Simulation summary

When dicobalt hexacarbonyl tert-butylacetylene adsorbed on bare α-Al2O3(0001) (adsorbed without dissociation, 0.73/nm²) is calculated with RPBE-D3//r2SCAN+rVV10 (remark: not checked against measurements; a bond of the surface opens), the adsorbate binding energy Eb (more negative = stronger binding) is -1.59 eV.
When SiCl2F2 adsorbate on Mo5Si3(110), Si-terminated is calculated with rev-vdW-DF2 (remark: this method missed its lab check), the adsorption energy ΔE_ads (exothermic negative) is -0.34 eV and the formation energy w.r.t. HF(g) + SiH4(g) + HCl(g) + H2(g) is -4.47 eV.
We ran r2SCAN+rVV10 on MeNH2 adsorbed on Si(100)-(2×1), with one OH and one H on each dimer, and every OH on the same side of the row (coverage 0.85 per nm², intact) (remark: not checked against measurements) and found that its adsorbate binding energy Eb (more negative = stronger binding) is -0.81 eV.
When HexSH adsorbed on hydroxylated anatase TiO2(001), with 4.7 terminal OH per nm² (coverage 0.78 per nm², intact) is calculated with HSE06-D3//r2SCAN+rVV10 (remark: not checked against measurements; the real surface's reconstruction is left out), the adsorbate binding energy Eb (more negative = stronger binding) is -1.11 eV.
When AlEt3 adsorbed on amorphous InGaZnO4 with 6.9 OH per nm² (coverage 0.86 per nm², intact) is calculated with r2SCAN+rVV10 (remark: not checked against measurements; one small patch, and a learned potential made the glass; counts from the monomer, though the vapour can be largely dimers; the surface is metastable, as it has a lower form; at best metastable, as a reacted form is lower in r2SCAN+rVV10), the adsorbate binding energy Eb (more negative = stronger binding) is -2.09 eV.
When AlMe3 adsorbed on fluorinated wurtzite ZnO(0001), with 5.6 bridging F per nm² (adsorbed without dissociation, 0.92/nm²) is calculated with HSE06-D3//r2SCAN+rVV10 (remark: not checked against measurements; the slab has an unscreened polarization field; counts from the monomer, though the vapour can be largely dimers; at best metastable, as a reacted form is lower in r2SCAN+rVV10; a bond of the surface opens), the adsorbate binding energy Eb (more negative = stronger binding) is -1.95 eV.
When tBuCOOH adsorbed on Ru(0001), with a full layer of H in fcc hollows (adsorbed without dissociation, 0.99/nm²) is calculated with rev-vdW-DF2 (remark: not checked against measurements), the adsorbate binding energy Eb (more negative = stronger binding) is -0.42 eV.
We ran RPBE-D3//r2SCAN+rVV10 on 3-hexyne adsorbed on amorphous HfO2 with 6.7 OH per nm² (adsorbed without dissociation, 0.84/nm²) (remark: not checked against measurements; one small patch, and a learned potential made the glass) and found that its adsorbate binding energy Eb (more negative = stronger binding) is -0.91 eV.
When atomic F adsorbed on fluorinated MgO(111), with 13.1 bridging F per nm² (at an adsorbate coverage of 1.09 per square nanometre) is calculated with rev-vdW-DF2//r2SCAN+rVV10 (remark: not checked against measurements; the gap nearly closes, so it's sensitive to the cell and method; a bond of the surface opens), the adsorbate binding energy Eb (more negative = stronger binding) is -1.38 eV and the adsorption energy per half F2 molecule consumed, free F2 as reference is -0.20 eV.
We ran rev-vdW-DF2 on HCOOH adsorbed on θ-TaN(0001) whose next N layer is fully replaced by NH (adsorbed without dissociation, 1.12/nm²) (remark: not checked against measurements; an idealized termination) and found that its adsorbate binding energy Eb (more negative = stronger binding) is -0.44 eV.
When hexafluoroacetylacetone (enol) adsorbed on fluorinated β-Ga2O3(010), with 2.9 terminal F and 8.7 bridging F per nm² (coverage 0.73 per nm², intact) is calculated with HSE06-D3//r2SCAN+rVV10 (remark: not checked against measurements; the surface is metastable, as it has a lower form), the adsorbate binding energy Eb (more negative = stronger binding) is -1.25 eV.
We ran rev-vdW-DF2//r2SCAN+rVV10 on SiH2(NMe2)2 adsorbed on β-Si3N4(0001) with 6.0 NH2 and 6.0 NH per nm² (adsorbed without dissociation, 0.67/nm²) (remark: not checked against measurements) and found that its adsorbate binding energy Eb (more negative = stronger binding) is -0.46 eV.
We ran rev-vdW-DF2//r2SCAN+rVV10 on PH3 on α-cristobalite SiO2(101) with 4.9 single silanols per nm² (adsorbed without dissociation, 0.61/nm²) (remark: the same calculation in r2SCAN+rVV10 missed its lab check) and found that its adsorbate binding energy Eb (more negative = stronger binding) is -0.31 eV.
We ran optB88-vdW//rev-vdW-DF2 on the cyclic surface species cyclo[C(CH2CH3)CH2CH2CH2CH] on the mixed nickel/silicon-terminated NiSi(111) face (remark: the same calculation in rev-vdW-DF2 missed its lab check) and found that its adsorption energy ΔE_ads (exothermic negative) is -1.70 eV and its formation energy w.r.t. CH4(g) + H2(g) is 4.18 eV.
When SiH2F2 adsorbed on Ru/Si-terminated CsCl-type RuSi(110) is calculated with rev-vdW-DF2 (remark: this method missed its lab check; some starts fell apart, so it may be short-lived), the adsorption energy ΔE_ads (exothermic negative) is -1.60 eV and the formation energy relative to HF(g), SiH4(g) and H2(g) is -4.08 eV.
When WOI3 adsorbed on the Si-terminated (112) surface of tetragonal WSi2 is calculated with rev-vdW-DF2 (remark: this method missed its lab check; the surface itself rearranges; some starts fell apart, so it may be short-lived), the adsorption energy ΔE_ads (exothermic negative) is -3.79 eV and the ΔE_form (ref. W(s), HI(g), H2O(g), H2(g)) is -4.22 eV.
We ran HSE06-D3//r2SCAN+rVV10 on C2H6/m-ZrO2(-111) (clean surface) (adsorbed without dissociation, 0.75/nm²) and found that its adsorbate binding energy Eb (more negative = stronger binding) is -0.45 eV.
When HCOOH adsorbed on Rh(211) precovered with 1.7 hfac per nm² (1.78 nm² cell, hfac: hexafluoroacetylacetonate) is calculated with optB88-vdW//rev-vdW-DF2 (remark: the same calculation in rev-vdW-DF2 missed its lab check on clean surfaces; the search may have missed a lower arrangement of the layer), the adsorption energy ΔE_ads (exothermic negative) is -1.23 eV.
When CH3CCH* on Si-terminated TiSi2(021) (C49 phase, cell with a < c < b) is calculated with RPBE//rev-vdW-DF2 (remark: the same calculation in rev-vdW-DF2 missed its lab check), the adsorption energy ΔE_ads (exothermic negative) is -1.40 eV and the formation energy w.r.t. CH4(g) + H2(g) is 3.56 eV.
When CH4 adsorbed on Mo(110) precovered with 7.1 CH3 per nm² (1.12 nm² cell) is calculated with rev-vdW-DF2 (remark: this method missed its lab check on clean surfaces), the adsorption energy ΔE_ads (exothermic negative) is -0.10 eV and the coverage-induced change in adsorption energy from the clean surface (positive if weaker) is 0.02 eV.
We ran rev-vdW-DF2 on SiH3CH2CHCH2 adsorbed on Si-terminated PtSi(011) (axes b < a < c) (remark: this method missed its lab check) and found that its adsorption energy ΔE_ads (exothermic negative) is -1.70 eV and its formation energy relative to CH4(g), SiH4(g) and H2(g) is 1.34 eV.
We ran HSE06-D3//r2SCAN+rVV10 on MoO2Cl2/m-WO3(001) (clean surface) (adsorbed without dissociation, 0.92/nm²) (remark: not checked against measurements) and found that its adsorbate binding energy Eb (more negative = stronger binding) is -1.00 eV.
We ran vdW-DF2 on acetic acid adsorbed on bare β-Mo2N(001) (coverage 0.69 per nm², intact) (remark: the same calculation in r2SCAN+rVV10 missed its lab check; the surface is metastable, as it has a lower form) and found that its adsorbate binding energy Eb (more negative = stronger binding) is -1.25 eV.
We ran rev-vdW-DF2 on SiH4 on the bare aluminum (111) surface (adsorbed without dissociation, 0.91/nm²) (remark: the same calculation in r2SCAN+rVV10 missed its lab check) and found that its adsorbate binding energy Eb (more negative = stronger binding) is -0.20 eV.
We ran rev-vdW-DF2//r2SCAN+rVV10 on SiMe2(NMe2)2 adsorbed on 4H-SiC(0001), with one OH on each top Si atom (adsorbed without dissociation, 1.02/nm²) (remark: not checked against measurements; an idealized termination) and found that its adsorbate binding energy Eb (more negative = stronger binding) is -0.51 eV.
We ran r2SCAN+rVV10//rev-vdW-DF2 on the Al(CH3CH(CH2)CH3)2Cl adsorbate on the (111) face of Al3Sc terminated by aluminum and scandium (remark: the same calculation in rev-vdW-DF2 missed its lab check) and found that its adsorption energy ΔE_ads (exothermic negative) is -1.96 eV and its ΔE_form (ref. Al(s), CH4(g), HCl(g), H2(g)) is 2.66 eV.
We ran rev-vdW-DF2 on N(CH3)3 adsorbate on Al3Ta(110), Al-terminated (remark: this method missed its lab check) and found that its adsorption energy ΔE_ads (exothermic negative) is -1.08 eV and its formation energy relative to CH4(g), NH3(g) and H2(g) is 1.54 eV.
When GaI3 adsorbed on bare Cu(111) (coverage 1.14 per nm², intact) is calculated with rev-vdW-DF2 (remark: the same calculation in r2SCAN+rVV10 missed its lab check; partly dissociated, with a bond stretched by over 18%; counts from the monomer, though the vapour can be largely dimers; at best metastable, as a reacted form is lower in r2SCAN+rVV10), the adsorbate binding energy Eb (more negative = stronger binding) is -2.73 eV.
We ran r2SCAN+rVV10//rev-vdW-DF2 on CpH adsorbed on Al/Ni-terminated NiAl(110) precovered with 6.4 Al(CH3) per nm² (0.94 nm² cell) (remark: the same calculation in rev-vdW-DF2 missed its lab check on clean surfaces) and found that its adsorption energy ΔE_ads (exothermic negative) is -0.29 eV.
When H2S on W(110) bearing a (2×1) half layer of O at threefold sites (adsorbed without dissociation, 0.88/nm²) is calculated with vdW-DF2 (remark: not checked against measurements; at best metastable, as a reacted form is lower in r2SCAN+rVV10), the adsorbate binding energy Eb (more negative = stronger binding) is -0.41 eV.
We ran r2SCAN+rVV10//rev-vdW-DF2 on Nb(CH3O)5 adsorbed on Si-terminated NbSi2(10-12) (remark: the same calculation in rev-vdW-DF2 missed its lab check) and found that its adsorption energy ΔE_ads (exothermic negative) is -2.87 eV and its ΔE_form (ref. Nb(s), CH4(g), H2O(g), H2(g)) is 0.08 eV.
When IrF4 adsorbed on Si-terminated IrSi(011) (axes b < a < c) is calculated with RPBE//rev-vdW-DF2 (remark: the same calculation in rev-vdW-DF2 missed its lab check; some starts fell apart, so it may be short-lived), the adsorption energy ΔE_ads (exothermic negative) is -3.20 eV and the formation energy E_f with respect to solid iridium and gaseous HF and H2 is 1.16 eV.